Crystal, Symmetry, Case, Functional, Remark, Average electron effective mass [m_e]
ZnSn3O4, P4mm, -, rev-vdW-DF2, -, 0.58
monoclinic InGaAl2AsP2Sb, Pm, sheared by +2.25% between the [001] and [010] axes, DFT-PBEsol, doubtful: the gap is so narrow that the bands may be inverted, 0.13
rhombohedral octalithium plumbate, R-3, under an applied pressure of 2.5 GPa, vdW-DF-cx, -, 0.69
monoclinic TaVNb2O10, Cm, under an applied pressure of 2.5 GPa, vdW-DF-cx, "doubtful: the cells may differ in a second way, such as a distortion that only some of them made, so their differences needn't come from the stated change", 0.66
tetragonal PbZnO2, P4/nmm, -, DFT (r2SCAN), -, 0.29
tetragonal Ge2HfTiO6, I4mm, under an applied pressure of 6 GPa, DFT-PBEsol, -, 0.44
SnCdSe2, -, "two-dimensional (2D) nanosheet, uniaxial strain ε_xx = +3%, x ∥ shortest lattice vector", DFT (r2SCAN), -, 0.33
hexagonal ordered In0.5Ga0.5S, P-6m2, -, r2SCAN+D3(BJ), -, 0.19
Ga4ScAlN6, Cm, -3.6% uniaxial strain along [001], r2SCAN+D3(BJ)-ATM, -, 0.24
rutile-type magnesium difluoride, -, -, GLLB-SC, -, 0.61
CdZn3O4, Cm, -, RPBE, -, 0.10
rhombohedral LiHTa2O6, R3, -, vdW-DF, -, 1.51
triclinic InAl2Sb3, P1, "uniaxially strained by +4.5% along [001], zero transverse strain", r2SCAN+D3(BJ)-ATM, -, 0.16
Li7NbO6, R3, +3% biaxial strain in the (10-10) plane, DFT-PBE, doubtful, 2.60
CaH4ZnO4, -, two-dimensional (2D) nanosheet, rev-vdW-DF2, -, 0.48
monoclinic TiSi3O8, C2/m, same cell size and shape as GeSi3O8, DFT-PBEsol, doubtful, 2.15